DFT results

Calculations on Te on Si's site at the perfect screw dislocation in Si (space group Fd3̄m) (Burgers vector 1/2⟨110⟩, line along ⟨110⟩, core structure: glide set, reconstructed with a double period, one defect per 15.4 Å of line) with DFT (r2SCAN) yield a distance between Te and its closest neighboring atom at the core, charge +1 of 2.53 angstrom, a Löwdin Q(Te), core site, charge state +1 of 0.34 e, a Hirshfeld moment on the Te atom at the dislocation core (q = +1) of 0.06 μ_B, a core-centre distance of the minimum-energy site, charge +1 of 0.9 angstrom and a percentage excess in Voronoi volume, in the pristine core, at its preferred site in charge state +1 of 4.5 %.